Nd2Mn3Sb4S12 [No. 2] by HSE (remark: 4f levels left out) => theoretical direct band gap 2.03 eV
Ruddlesden–Popper Na2Gd2Ti3O10 by HSE => theoretical direct band gap 3.67 eV, theoretical fundamental gap including spin–orbit effects 3.67 eV
Ta2Pt3Se8 [No. 55] by HSE => theoretical direct band gap 1.31 eV
LuMoO4 [No. 15] by HSE => theoretical direct band gap 1.58 eV, theoretical fundamental gap including spin–orbit effects 1.51 eV
CsNbOBr4 [C2] by HSE => theoretical direct band gap 3.16 eV, ρ_calc 3.76 g/cm³, decomposition energy (negative if stable) 10 meV atom⁻¹
SrZnCl4 [No. 88] by HSE => theoretical direct band gap 5.98 eV
Ba3AlAs3 [No. 64] by r2SCAN+rVV10 => theoretical direct band gap 0.95 eV
LaCrPO6 [No. 9] by r2SCAN+U => theoretical direct band gap 1.10 eV
ZnHfN2 [No. 156] by r2SCANh => theoretical direct band gap 3.67 eV, theoretical fundamental gap including spin–orbit effects 3.28 eV, ρ_calc 9.39 g/cm³, decomposition energy (negative if stable) -73 meV atom⁻¹
Al4C2SeS [No. 82] by HSE => theoretical direct band gap 2.28 eV, theoretical fundamental gap including spin–orbit effects 2.24 eV, ρ_calc 3.20 g/cm³, decomposition energy (negative if stable) 8 meV atom⁻¹
HgCdTe2 [P-4m2] by HSE => theoretical direct band gap 0.72 eV
LiNbO3-type zinc tin trioxide [No. 161] by HSE => theoretical direct band gap 3.13 eV [experimental value: band gap = 3.4 eV]
NaCrSe2 [No. 166] by HSE => theoretical direct band gap 2.07 eV
Li2SnS3 [No. 9] by HSE => theoretical direct band gap 2.91 eV [experimental value: Li2SnS3 (monoclinic, C2/c): band gap = 2.38 eV]
HgZnO2 [R-3m] by HSE => theoretical direct band gap 2.32 eV, theoretical fundamental gap including spin–orbit effects 2.29 eV
MgCr2S4 [Fd-3m] by HSE => theoretical direct band gap 2.86 eV